Computed values

Formula	Space group	Case	Functional	Remark	Result
RbCl₂	I4/mmm, No. 139	(100) surface, 6.7 Å slab	LDA	doubtful: it includes the strain energy of another functional's geometry	γ_surf 0.3 J/m2
ScInAl	-	(112̄0)-cut slab, ~14 Å thick, outermost Al replaced by Mg	r2SCAN	-	mean density of states in a window of roughly ±0.2 eV centred on EF 0.525 states/eV per atom
Sn4Si3Ge5	Cm	-	LDA	-	mean density of states in a window of roughly ±0.4 eV centred on EF 0.102 states/eV per atom
H₂P₂ZrO₆	P3̄, No. 147	two-dimensional crystal, N = 2 layers	HSE06+D3	-	effective mass of electrons 0.81 m₀